Computed values

Calculations on Ca3 Ge4 Ru4 in I-43m, no. 217 with r2SCAN yield a Ru 4d orbital occupancy per atom of 7.6, an EF-referenced center of mass of the occupied Ru 4d partial DOS of -2.33 eV, a Ge 4s orbital occupancy per atom of 1.5, an EF-referenced center of mass of the occupied Ge 4s partial DOS of -9.07 eV, a Ge 4p orbital occupancy per atom of 3.1 and an EF-referenced center of mass of the occupied Ge 4p partial DOS of -3.11 eV. With r2SCAN, we obtain for Ge1 Si1 V1 in P3₂12, no. 153 a V 3d orbital occupancy per atom of 4.2, an EF-referenced center of mass of the occupied V 3d partial DOS of -1.97 eV, a Ge 4s orbital occupancy per atom of 1.3, an EF-referenced center of mass of the occupied Ge 4s partial DOS of -9.13 eV, a Ge 4p orbital occupancy per atom of 2.8 and an EF-referenced center of mass of the occupied Ge 4p partial DOS of -4.68 eV.